Crystal	Case	Method	Remark	Result
interstitial B at the coincidence interface of Al3Sc(111) with Ru(0001)	one solute atom per 0.87 nm², matched at 3:13 surface cells, rotated by 16.1°, Ru strained by 2.7% and 2.7%	r²SCAN	not checked against measurements; an idealized interface, with no sites tried inside the Ru; the conductor would break within itself first	free-surface segregation energy from an interstitial site in bulk Al3Sc (negative if bound) (solute on the Ru fracture surface) -1.97 eV
interstitial hydrogen at the coincidence boundary between Al3Sc(111) and the O-terminated (0001) surface of α-quartz SiO2	1 solute per 0.87 nm², 3:4 surface unit cell match, twist angle 30°, SiO2 strain 1.7% and 1.7%	r²SCAN	not checked against measurements; an idealized interface, with no sites tried inside the SiO2; the partner has distorted; a lower structure may exist; the conductor would break within itself first; the fracture surfaces are metastable; the bare oxygen-rich face may have a lower form	EFS^seg, bulk Al3Sc interstitial site to Al3Sc fracture surface (negative if bound) -1.33 eV
interstitial O at the coincidence interface of Al3Sc(111) with Ti-terminated TiN(111)	one solute atom per 0.87 nm², matched at 1:4 surface cells, rotated by 0°, TiN strained by -3.4% and -3.4%	r²SCAN	not checked against measurements; an idealized interface, with no sites tried inside the TiN; the conductor would break within itself first	EFS^seg, bulk Al3Sc interstitial site to Al3Sc fracture surface (negative if bound) -1.67 eV
interstitial O at the coincidence interface of Al3Sc(111) with Si-terminated 3C-SiC(111)	1 solute per 1.16 nm², 4:13 surface unit cell match, twist angle 13.9°, SiC strain 4.1% and 4.1%	r²SCAN	not checked against measurements; an idealized interface, with no sites tried inside the SiC; the conductor would break within itself first	EFS^seg, bulk Al3Sc interstitial site to Al3Sc fracture surface (negative if bound) -1.64 eV
F_i at the Al3Sc(111)/Ti(0001) CSL interface	interfacial solute density of one atom per 0.87 nm², 1:4 surface cells in coincidence at 0°, titanium layer strained by -1.6% and -1.6%	r²SCAN	not checked against measurements; an idealized interface, with no sites tried inside the Ti; the conductor would break within itself first	EFS^seg, bulk Al3Sc interstitial site to Al3Sc fracture surface (negative if bound) -2.55 eV